{"compound": "Ti2Rh2SbAs", "space_group": "Pm", "system": "Ti vacancy (V(Ti)), site 1b at 0.63 0.5 0.88", "method": "DD-RSH-CAM", "remark": "further charges may be stable", "(2+/+) thermodynamic transition level above the valence band edge [eV]": 0.18, "(2+/+) thermodynamic transition level below the conduction band edge [eV]": 1.18, "(+/0) thermodynamic transition level above the valence band edge [eV]": 0.25, "(+/0) thermodynamic transition level below the conduction band edge [eV]": 1.11, "(0/2−) thermodynamic transition level above the valence band edge [eV]": 0.33, "(0/2−) thermodynamic transition level below the conduction band edge [eV]": 1.02}
{"compound": "Tb2SiCl2", "space_group": "P-3m1", "system": "interstitial Si (Si(i))", "method": "HSE", "remark": "further charges may be stable; 4f levels left out", "(2+/+) thermodynamic transition level above the valence band edge [eV]": 0.15, "(2+/+) thermodynamic transition level below the conduction band edge [eV]": 0.03, "(+/0) thermodynamic transition level above the valence band edge [eV]": 0.19, "(+/0) thermodynamic transition level below the conduction band edge [eV]": 0.00}
{"compound": "C8H13CdCl2N5O4", "space_group": "P-1", "system": "Cl vacancy (V(Cl)), site 2i at 0.49 0.65 0.1", "method": "DD-RSH-CAM", "(+/−) thermodynamic transition level above the valence band edge [eV]": 4.10, "(+/−) thermodynamic transition level below the conduction band edge [eV]": 2.20}
{"compound": "defect chalcopyrite CdAl2Te4", "space_group": "I-4", "system": "Al on Cd's site", "method": "HSE", "remark": "further charges may be stable", "(+/−) thermodynamic transition level above the valence band edge [eV]": 2.22, "(+/−) thermodynamic transition level below the conduction band edge [eV]": 0.35}
{"compound": "Ba5V3O12F", "space_group": "P6_3/m", "system": "F vacancy (Vac(F))", "method": "DD-RSH-CAM", "(+/0) thermodynamic transition level above the valence band edge [eV]": 6.04, "(+/0) thermodynamic transition level below the conduction band edge [eV]": 1.88, "(0/−) thermodynamic transition level above the valence band edge [eV]": 6.31, "(0/−) thermodynamic transition level below the conduction band edge [eV]": 1.61}
{"compound": "BaNiO2", "space_group": "Cmcm", "system": "N on O's site", "method": "r2SCAN with HSE06 band edges", "(0/−) thermodynamic transition level above the valence band edge [eV]": 1.60, "(0/−) thermodynamic transition level below the conduction band edge [eV]": 1.08}
{"compound": "BiTaO4", "space_group": "Pnna", "system": "Cr-on-Ta substitution (Cr(Ta))", "method": "r2SCAN with HSE06 band edges", "(+/0) thermodynamic transition level above the valence band edge [eV]": 1.52, "(+/0) thermodynamic transition level below the conduction band edge [eV]": 2.94, "(0/−) thermodynamic transition level above the valence band edge [eV]": 1.90, "(0/−) thermodynamic transition level below the conduction band edge [eV]": 2.56, "(−/2−) thermodynamic transition level above the valence band edge [eV]": 2.17, "(−/2−) thermodynamic transition level below the conduction band edge [eV]": 2.29}
{"compound": "Pb2ZrTiO6", "space_group": "P4mm", "system": "Al-on-Zr substitution (Al(Zr))", "method": "r2SCAN with HSE06 band edges", "(0/−) thermodynamic transition level above the valence band edge [eV]": 0.32, "(0/−) thermodynamic transition level below the conduction band edge [eV]": 3.16}
{"compound": "monoclinic Cu2GeS3", "system": "Ge antisite on the Cu site (Ge(Cu)), site 4a at 0.0 0.25 0.5", "method": "r2SCAN with HSE06 band edges", "remark": "further charges may be stable", "(2+/+) thermodynamic transition level above the valence band edge [eV]": 0.11, "(2+/+) thermodynamic transition level below the conduction band edge [eV]": 1.09, "(+/0) thermodynamic transition level above the valence band edge [eV]": 1.18, "(+/0) thermodynamic transition level below the conduction band edge [eV]": 0.02}
{"compound": "wurtzite GaN", "space_group": "P63mc", "system": "Ge on Ga's site next to Mn on Ga's site", "method": "HSE", "(2+/+) thermodynamic transition level above the valence band edge [eV]": 0.44, "(2+/+) thermodynamic transition level below the conduction band edge [eV]": 2.76, "(+/0) thermodynamic transition level above the valence band edge [eV]": 1.18, "(+/0) thermodynamic transition level below the conduction band edge [eV]": 2.01}
{"compound": "ferroelectric orthorhombic HfO2", "system": "interstitial Li atom (Li(i))", "method": "HSE", "remark": "further charges may be stable", "(+/0) thermodynamic transition level above the valence band edge [eV]": 5.33, "(+/0) thermodynamic transition level below the conduction band edge [eV]": 0.75}
{"compound": "OsSbSe", "space_group": "P21/c", "system": "As on Se's site", "method": "HSE", "remark": "further charges may be stable", "(0/−) thermodynamic transition level above the valence band edge [eV]": 0.28, "(0/−) thermodynamic transition level below the conduction band edge [eV]": 1.51}